First-principles data

According to r2SCAN meta-GGA, an O atom (bonded to 2 In and 2 Zn at 1.88 to 2.35 Å) in amorphous oxide with a metal composition of In:Ga:Zn = 2:1:3 (defect-free, melt-quenched sample 4) (remark: such values missed their lab check; a learned potential made the glass) has a quadrupole coupling C_Q of ¹⁷O of 2.37 MHz and a field-gradient asymmetry η of 0.82.

According to HSE06 hybrid DFT, Re on Bi's site in rhombohedral Bi2Te3 in R-3m (remark: spin-orbit coupling matters here, and is left out; less sure for a partly filled d or f shell; this method missed its lab check) has a transition level above valence band (+1/0) of 0.69 eV and a transition level below conduction band (+1/0) of 0.17 eV.

According to r2SCAN+rVV10, the band of the antisymmetric Hf-O stretch of O bonded to four Hf (mixed with the symmetric Hf-O stretch of OH bonded to two Hf; Hf-O stretch of O bonded to C and Hf; one mode per cell) at the reacting site after the step O-H* + Hf(OMe)4 → O-Hf(OMe)3* + MeOH on hydroxyl-terminated monoclinic HfO2(-111) with 2.3 terminal and 2.3 bridged OH per nm² (1.3 nm² supercell) (remark: not checked against measurements; the product may have lower forms; less sure, as it couples to atoms that were held) has an infrared intensity (per cell, field normal to the surface) of 18 km/mol.

At the r2SCAN meta-GGA level, a Zn atom (bonded to 4 O; 2.94 Å from the defect) at interstitial H (charge -1; as H on metal; nearest metals Zn at 1.7 Å, Zn at 1.7 Å, Zn at 2.6 Å, Zn at 2.7 Å and Zn at 2.9 Å) in amorphous In-Zn oxide (In:Zn = 1:2) (remark: not checked against measurements; a learned potential made the glass; usually not the lowest form at this charge; includes a lasting rearrangement of the glass; without the cell's charged background, about 0.2 eV higher per unit of positive charge; with the core hole its sign may differ) shows an initial-state Zn 1s binding-energy shift (relative to its element's mean in the defect-free film) of -0.12 eV and an initial-state Zn 1s binding-energy shift (relative to the same atom without the defect) of -0.04 eV.

According to r2SCAN on HSE06 geometries, the (Cr_i–Ga_Si) defect complex in silicon (Si) (charge +1, spin 2, about Cs symmetry, nucleus: Ga with 4 Si at 2.33 to 2.54 Å and 1 Cr at 2.46 Å, part of the defect, 2.46 Å from the atom with the most spin) (remark: the isotropic part lacks core polarization; in a test radical the isotropic part was over 25% off the all-electron value) has an isotropic ⁶⁹Ga hyperfine coupling a of -17.8 MHz and an axial ⁶⁹Ga hyperfine coupling b (A∥ = a + 2b) of -5.87 MHz.

According to DFT (PBEsol), B interstitial at the 1/2⟨111⟩ edge dislocation in niobium (Nb) in Im-3m (slip vector 1/2⟨111⟩ on (110), line sense along ⟨112⟩, one defect per 8.0 Å of dislocation length) has a distance from B to its nearest atom (in the bulk) of 2.11 Å and a Löwdin charge of B (in the bulk) of -0.76 e.

At the ωB97X-D3(BJ) level, the GaF3···CH3C(O)OH reactant complex on the gas-phase protonolysis pathway to Ga(CH3C(O)O)F2 + HF (in the singlet electronic state) shows a H-F distance (bond that the reaction forms) of 1.51 Å and a H-F Mayer bond order (bond that the reaction forms) of 0.16.

At the harmonic transition-state theory on r2SCAN+rVV10//rev-vdW-DF2 level, the reaction RuF5* → RuF4* + F* on Al-terminated RuAl(100) precovered with 14.9 H per nm² (1.07 nm² cell) (remark: the same calculation in rev-vdW-DF2 missed its lab check on clean surfaces' barriers; the layer rearranges into a higher form than its reference, and a lower one may exist; may be too fast, as any rise to the separated fragments isn't counted) shows a log10 of the forward rate constant in s⁻¹ (200 °C) of 6.7, a log10 of the forward rate constant in s⁻¹ (300 °C) of 7.9 and a log10 of the forward rate constant in s⁻¹ (400 °C) of 8.8.

At the PBEsol on r2SCAN+rVV10 geometries level, an antipolar Pbca Hf0.5Zr0.5O2 (100) slab in vacuum (2 cation layers) (indices based on a 10.0 × 5.2 × 5.1 Å unit cell, layered Hf/Zr ordering, bare surfaces) (remark: not checked against measurements; it may have no barrier to the lower form; only metastable) shows a surface energy (mean of both faces) of 1.67 J/m2, an energy relative to the bulk monoclinic (P21/c) phase of 1422.6 meV per cation and a magnitude of the difference between its faces' vacuum levels of 0.00 eV.

According to HSE06 hybrid DFT, Pt_Ti in rutile (titanium dioxide) (charge +2, spin 1, about C1 symmetry, nucleus: Ti with 6 O at 1.81 to 2.14 Å, 2.14 Å from the atom with the most spin, mean of 2 alike) has a net spin on the atom (in its Voronoi cell) of -0.015 electrons, a net s spin on the atom (in its PAW sphere) of -0.001 electrons, a net p spin on the atom (in its PAW sphere) of -0.002 electrons and a net d spin on the atom (in its PAW sphere) of -0.013 electrons.

At the TASK on r2SCAN geometries level, InGaZnO4:Y (R3m, 11.1% substitution on the In site, [Y] = 1.4×10²¹ cm⁻³) (host crystal with unmixed Ga and Zn layers at its undoped r2SCAN lattice constants, regularly spaced neutral dopants, without spin-orbit effects) (remark: not checked against measurements) shows a shift of the valence band edge on doping (aligned at the host's cores) of -0.009 eV, a spectral weight kept by the valence band edge of 99 %, a share of the valence band edge on Y of 0.1 %, a shift of the conduction band edge on doping (aligned at the host's cores) of 0.140 eV, a spectral weight kept by the conduction band edge of 96 % and a share of the conduction band edge on Y of 0.8 %.

At the harmonic transition-state theory on RPBE//rev-vdW-DF2 level, HCl* dissociation to Cl* and H* on the Rh(100) surface (remark: no saddle, as the path falls straight to the products; a reactant or product has no intact minimum) shows a log10 of the backward rate constant in s⁻¹ (300 °C, per site at unit coverages) of 2.6.